Li2MgPb (Fm-3m), r2SCAN-relaxed structure | PBEsol + Boltzmann transport with a constant mean free path (remark: not checked against measurements) | transverse Lorentz-force magnetoresistance Δρ/ρ (mean over three axes, B × MFP = 100 T nm) 1.4 % | transverse Lorentz-force magnetoresistance Δρ/ρ (mean over three axes, B × MFP = 1000 T nm) 40 % | three-axis-averaged longitudinal orbital magnetoresistance at Bλ = 100 T·nm 0.94 % | three-axis-averaged longitudinal orbital magnetoresistance at Bλ = 1000 T·nm 14 %
ScPtGa (Pnma), r2SCAN structure, axes b < a < c | r2SCAN + Boltzmann transport with a constant mean free path (remark: not checked against measurements) | transverse Lorentz-force magnetoresistance Δρ/ρ (mean over three axes, B × MFP = 100 T nm) 2.2 % | transverse Lorentz-force magnetoresistance Δρ/ρ (mean over three axes, B × MFP = 1000 T nm) 50 % | three-axis-averaged longitudinal orbital magnetoresistance at Bλ = 100 T·nm 0.95 % | three-axis-averaged longitudinal orbital magnetoresistance at Bλ = 1000 T·nm 16 %
AsInPd5 (P4/mmm), r2SCAN-relaxed structure | LAK + Boltzmann transport with a constant mean free path (remark: not checked against measurements) | transverse Lorentz-force magnetoresistance Δρ/ρ (mean over three axes, B × MFP = 100 T nm) 1.5 % | transverse Lorentz-force magnetoresistance Δρ/ρ (mean over three axes, B × MFP = 1000 T nm) 42 % | three-axis-averaged longitudinal orbital magnetoresistance at Bλ = 100 T·nm 0.30 % | three-axis-averaged longitudinal orbital magnetoresistance at Bλ = 1000 T·nm 10 %
rock-salt ZrC (Fm-3m), r2SCAN structure | r2SCAN + spin-orbit coupling + Boltzmann transport with a constant mean free path (remark: not checked against measurements) | transverse Lorentz-force magnetoresistance Δρ/ρ (mean over three axes, B × MFP = 100 T nm) 1.6 % | transverse Lorentz-force magnetoresistance Δρ/ρ (mean over three axes, B × MFP = 1000 T nm) 73 % | three-axis-averaged longitudinal orbital magnetoresistance at Bλ = 100 T·nm 0.15 % | three-axis-averaged longitudinal orbital magnetoresistance at Bλ = 1000 T·nm 2.8 %
NiSbZr (Pnma), r²SCAN meta-GGA geometry, axes labelled c, a, b from longest to shortest | PBEsol + Boltzmann transport with a constant mean free path (remark: not checked against measurements) | transverse Lorentz-force magnetoresistance Δρ/ρ (mean over three axes, B × MFP = 100 T nm) 1.5 % | transverse Lorentz-force magnetoresistance Δρ/ρ (mean over three axes, B × MFP = 1000 T nm) 43 % | three-axis-averaged longitudinal orbital magnetoresistance at Bλ = 100 T·nm 0.87 % | three-axis-averaged longitudinal orbital magnetoresistance at Bλ = 1000 T·nm 23 %
scandium monogermanide (Cmcm), r2SCAN cell and atomic positions, with b > a > c | r2SCAN + spin-orbit coupling + Boltzmann transport with a constant mean free path (remark: not checked against measurements) | transverse Lorentz-force magnetoresistance Δρ/ρ (mean over three axes, B × MFP = 100 T nm) 0.67 % | transverse Lorentz-force magnetoresistance Δρ/ρ (mean over three axes, B × MFP = 1000 T nm) 27 % | three-axis-averaged longitudinal orbital magnetoresistance at Bλ = 100 T·nm 0.31 % | three-axis-averaged longitudinal orbital magnetoresistance at Bλ = 1000 T·nm 13 %
Ir7Sc4Si6 (Im-3m), r2SCAN-relaxed structure | PBEsol + Boltzmann transport with a constant mean free path (remark: not checked against measurements) | transverse Lorentz-force magnetoresistance Δρ/ρ (mean over three axes, B × MFP = 100 T nm) 1.5 % | transverse Lorentz-force magnetoresistance Δρ/ρ (mean over three axes, B × MFP = 1000 T nm) 30 % | three-axis-averaged longitudinal orbital magnetoresistance at Bλ = 100 T·nm 0.83 % | three-axis-averaged longitudinal orbital magnetoresistance at Bλ = 1000 T·nm 15 %
Au5Rb (P6/mmm), r2SCAN-relaxed structure | r2SCAN + spin-orbit coupling + Boltzmann transport with a constant mean free path (remark: not checked against measurements) | transverse Lorentz-force magnetoresistance Δρ/ρ (mean over three axes, B × MFP = 100 T nm) 2.1 % | transverse Lorentz-force magnetoresistance Δρ/ρ (mean over three axes, B × MFP = 1000 T nm) 49 % | three-axis-averaged longitudinal orbital magnetoresistance at Bλ = 100 T·nm 0.97 % | three-axis-averaged longitudinal orbital magnetoresistance at Bλ = 1000 T·nm 19 %